Calculated properties

Within DFT-r2SCAN, an O vacancy (charge +1; the missing O was bonded to 1 In, 1 Ga and 1 Zn; nearest metals Ga at 2.1 Å, In at 2.1 Å, Zn at 2.5 Å, Zn at 3.2 Å and Ga at 3.4 Å) in a-In–Ga–Zn–O with cation ratio In:Ga:Zn = 1:3:6 (remark: not checked against measurements; a learned potential made the glass; this form is never the stable one in HSE06) is found to have a standard deviation of the complete electron paramagnetic resonance line shape from hyperfine coupling to indium, gallium and hydrogen nuclei of 115.6 mT, an rms EPR linewidth ΔB_rms (whole pattern, In, Ga and H hyperfine structure, top-contributing nucleus left out) of 56.4 mT and an effective fraction of the ~150-atom cell over which the spin is delocalised (participation ratio) of 0.037.
the reaction Al(C2H5)(acac)* → Al(acac)* + C2H5* on Al-terminated θ-CuAl2(001) (acac: acetylacetonate) was studied in harmonic transition-state theory on rev-vdW-DF2 (remark: this method missed its lab check on barriers; the surface itself rearranges), where its log10 kb (s⁻¹ per site, unit coverages) at 300 °C equals 8.7.